Crystal	System	Method	Remark	Result
a regular Si-O bond near the interface of HfO2/nitrided SiO2 on Si(001)	1.4 Å into the amorphous SiO2 from interface 2, the first interface of SiO2 with HfO2, total charge 0, reaction: Si-O + H2O → Si-OH + H-O	r²SCAN+rVV10	one path at one site in one model; not checked against measurements	energy of the transition state relative to the neutral site alone and H2O in the gas 0.58 eV; energy of the final state relative to the neutral site alone and H2O in the gas 0.17 eV
an O vacancy near the interface of amorphous La2O3 on amorphous SiO2	1.2 Å into the amorphous SiO2 from interface 1, total charge 0, reaction: Si-Si + H2O → Si-OH + H-Si	HISS	one path at one site in one model; a route with other bond changes is lower; not checked against measurements	energy of the transition state relative to the neutral site alone and H2O in the gas 1.70 eV
a regular Ge-O bond near the interface of GeO2 on Ge(001)	1.4 Å into the amorphous GeO2 from interface 1, total charge 0, reaction: among the atoms of Ge-O + H2O, a step that breaks Ge-O and O-H and forms Ge-O and O-H	RPBE	one path at one site in one model; a more direct path may be much lower; more than one step, with one saddle converged; not checked against measurements	energy of the transition state relative to the neutral site alone and H2O in the gas 1.19 eV
an O vacancy near the interface of SiO2 on the polar faces of Al0.25Ga0.75N	1.1 Å into the amorphous SiO2 from interface 2, the N face, (000-1), of Al0.25Ga0.75N against SiO2, total charge 0, reaction: Si-Si + H2O → Si-OH + H-Si	r²SCAN+rVV10	one path at one site in one model; the bonds that change differ from those named; an end point may not be fully relaxed; more than one step, with one saddle converged; not checked against measurements	energy of the transition state relative to the neutral site alone and H2O in the gas 1.09 eV